First-principles data

Compound & Symmetry & System & experiment & Functional & Remark & Result \\
\hline
cristobalite-like GeSe2 & I-42d & N on Se's site & - & HSE & a lower state may be missing; the host's gap may be too narrow; not checked against measurements & (+1/0) level relative to the valence band maximum 0.13 eV; (+1/0) level's depth below the conduction band minimum 2.35 eV; (0/-1) level relative to the valence band maximum 0.56 eV; (0/-1) level's depth below the conduction band minimum 1.93 eV \\
alpha-aluminium oxide & R$\bar{3}$c & Ir interstitial, total magnetization (μB): 1 for q = 0, 0 for q = -1, metastable minimum for q = 0 & - & DD-r2SCAN & one charge is never the lowest (negative U) & (0/-1) level relative to the valence band maximum 6.35 eV; (0/-1) level's depth below the conduction band minimum 3.80 eV \\
diamond cubic Si & Fd-3m & Bi on Si's site & Si (Fd-3m): defect level below the conduction band 69 meV, or 0.069 eV (for Bi, donor ground state), defect level below the conduction band 0.071 eV (for Bi, donor, optical absorption or photoconductivity) & r2SCAN with HSE06 band edges + a hydrogenic model with r2SCAN's band mass & spin-orbit coupling matters here, and is left out; this method missed its lab check & (+1/0) level relative to the valence band maximum 1.11 eV; (+1/0) level's depth below the conduction band minimum 0.03 eV \\
rutile titania & - & Ta substitutional on Ti & - & HSE & spin-orbit coupling matters here, and is left out; less sure for a partly filled d or f shell; the host's gap is unsure; this method missed its lab check & (+1/0) level relative to the valence band maximum 3.18 eV; (+1/0) level's depth below the conduction band minimum 0.23 eV \\
monoclinic zirconium oxide & - & F–F complex (F$_\text{O}$–F$_\text{i}$), most stable geometry for each charge state & - & HSE & not checked against measurements & (+1/0) level relative to the valence band maximum 0.72 eV; rate of change with pressure of E$_{T}$ − E$_{V}$ for the (+1/0) level -20 meV/GPa; d(E$_{C}$ − E$_{T}$)/dp, +1/0 level 17 meV/GPa \\
indium vacancy in free-standing single-layer InSe & - & - & - & dielectric-dependent range-separated hybrid r2SCAN & one charge is never the lowest in HSE06 (negative U); such values missed their lab check & (+1/0) level relative to the valence band maximum 1.32 eV; (+1/0) level's depth below the conduction band minimum 1.86 eV; position of the +1/0 defect transition level relative to E$_{vac}$ -5.62 eV; (0/-1) level relative to the valence band maximum 1.22 eV; (0/-1) level's depth below the conduction band minimum 1.96 eV; position of the 0/-1 defect transition level relative to E$_{vac}$ -5.72 eV \\
gallium(III) nitride & - & Ni substitutional on Ga, total spin moment of 3 μB in the 0 charge state and 2 μB in the -1 charge state & - & DD-r2SCAN & - & (0/-1) level relative to the valence band maximum 1.80 eV; (0/-1) level's depth below the conduction band minimum 1.89 eV \\
PZT 50/50 & R3m & N substitutional on O, site 9b, coordination shell 1 Zr + 1 Ti + 1 Pb, d$_{avg}$ = 2.19 Å & - & r2SCAN with HSE06 band edges & an unsure finite-size correction; the host's gap is unsure; this method missed its lab check & (+5/+4) level relative to the valence band maximum 1.03 eV; (+5/+4) level's depth below the conduction band minimum 2.84 eV \\
rutile germanium oxide & P4$_{2}$/mnm & As substitutional on Ge, most stable geometry for each charge state & - & HSE & not checked against measurements & (+1/-1) level relative to the valence band maximum 3.66 eV; rate of change with pressure of E$_{T}$ − E$_{V}$ for the (+1/-1) level 37 meV/GPa; d(E$_{C}$ − E$_{T}$)/dp, +1/-1 level 16 meV/GPa \\
HZO & Pc & W substitutional on Hf, total spin moment of 3 μB in the -1 charge state and 2 μB in the -2 charge state & - & HSE & one charge is never the lowest (negative U) & (-1/-2) level relative to the valence band maximum 5.06 eV; (-1/-2) level's depth below the conduction band minimum 0.56 eV \\
W interstitial within a freestanding 2H-WTe$_{2}$ monolayer & - & - & - & r2SCAN+rVV10 + spin-orbit coupling & such values missed their lab check & (+1/0) level relative to the valence band maximum -0.07 eV; (+1/0) level's depth below the conduction band minimum 0.93 eV; position of the +1/0 defect transition level relative to E$_{vac}$ -4.66 eV; (0/-1) level relative to the valence band maximum 0.94 eV; (0/-1) level's depth below the conduction band minimum -0.09 eV; position of the 0/-1 defect transition level relative to E$_{vac}$ -3.65 eV \\
monoclinic hafnium dioxide & - & Ti interstitial, total spin moment of 0 μB in the +2 charge state and 1 μB in the +1 charge state & - & HISS & the spin is unsure; a lower electronic state was found; this method missed its lab check & (+2/+1) level relative to the valence band maximum 4.83 eV; (+2/+1) level's depth below the conduction band minimum 1.75 eV \\
2H-molybdenum diselenide & - & Mg interstitial & - & DD-RSH-CAM & a charge may not be stable; a lower state may be missing; a less sure level; may be too deep; this method missed its lab check & (+2/+1) level relative to the valence band maximum 0.93 eV; (+2/+1) level's depth below the conduction band minimum 0.46 eV; (+1/0) level relative to the valence band maximum 1.14 eV; (+1/0) level's depth below the conduction band minimum 0.24 eV \\
GeSi$_{3}$ & P$\bar{4}$m2 & Ru interstitial, ordered alloy & - & DD-RSH-CAM & a lower state may be missing; less sure for a partly filled d or f shell; a charge may not be stable; this method missed its lab check & (+1/0) level relative to the valence band maximum 0.04 eV; (+1/0) level's depth below the conduction band minimum 0.86 eV \\
beta-silicon nitride & - & Si self-interstitial, total spin moment of 0 μB in the -2 charge state and 1 μB in the -3 charge state & - & HSE & - & (-2/-3) level relative to the valence band maximum 4.92 eV; (-2/-3) level's depth below the conduction band minimum 0.84 eV \\
4H-silicon carbide & - & Be substitutional on C, at a cubic (k) C lattice site, total spin moment 3 μB in the +1 charge state and 2 μB in the 0 charge state & - & HSE & one charge is never the lowest (negative U); the same atoms are lower as another defect; the spin is unsure & (+1/0) level relative to the valence band maximum 1.12 eV; (+1/0) level's depth below the conduction band minimum 2.02 eV \\